Computed values

| crystal | space group | theory | formation energy [eV per atom] |
|---|---|---|---|
| yttrium scandium indium nitride (YScIn4N6) | Cm | DFT (PBEsol) | -0.58 |
| niobium tungsten vanadium germanide (NbWV2Ge8) | Pmmm | PBE+rVV10L | -0.16 |